monoclinic cobalt monogermanide
functional: DFT-HSE06
remark: not checked against measurements; this method has a lower state, which isn't used
specific Sharvin conductance, (001) plane: 0.445 ×10¹⁵ S/m²
specific Sharvin conductance, (100) plane: 0.286 ×10¹⁵ S/m²
specific Sharvin conductance, (010) plane: 0.949 ×10¹⁵ S/m²
specific Sharvin conductance, (110) plane: 0.906 ×10¹⁵ S/m²
specific Sharvin conductance, (101) plane: 0.423 ×10¹⁵ S/m²
specific Sharvin conductance, (011) plane: 0.829 ×10¹⁵ S/m²

hexagonal RuTiP (#189)
functional: LAK
remark: not checked against measurements; the lattice has imaginary phonons at 295 K in one or more functionals
specific Sharvin conductance, (0001) plane: 0.707 ×10¹⁵ S/m²
specific Sharvin conductance, (10-10) plane: 0.326 ×10¹⁵ S/m²
specific Sharvin conductance, (11-20) plane: 0.324 ×10¹⁵ S/m²
specific Sharvin conductance, (10-11) plane: 0.628 ×10¹⁵ S/m²
⟨G/A⟩ in the ballistic limit, averaged over all plane normals: 0.488 ×10¹⁵ S/m²

orthorhombic PtYGe2 (#71), r2SCAN-optimized geometry with lattice parameters a < b < c
functional: DFT-PBEsol
specific Sharvin conductance, (111) plane: 0.338 ×10¹⁵ S/m²